First-principles data

Formula & Symmetry & System & Theory & Remark & Result \\
\hline
β-Sr$_2$SiO$_4$ & - & Li replacing Sr (Li$_\text{Sr}$), Wyckoff position 4e (0.31, 0.16, 0.08), at the chemical potential limit most favorable to the defect & r2SCAN with HSE06 band edges & further charges may be stable & formation energy with Fermi level at valence band top (charge +1) 1.43 eV; formation energy with Fermi level at valence band top (charge 0) 1.42 eV; formation energy with Fermi level at valence band top (charge -1) 2.88 eV \\
Zn$_5$La(10$\bar{1}$1) & P6/mmm & Zn-terminated, with Zn and Zn beneath & r2SCAN & - & work function 4.2 eV \\
CuYS$_2$ & Pnma & Cu antisite on the Y site (Cu$_\text{Y}$) & r2SCAN with HSE06 band edges & further charges may be stable & unpaired electrons (charge -1) 1; unpaired electrons (charge -2) 0.00 \\
Mo0.625W0.375O3 & P21/c & random alloy & r2SCAN & - & formation energy -2.2 eV per atom \\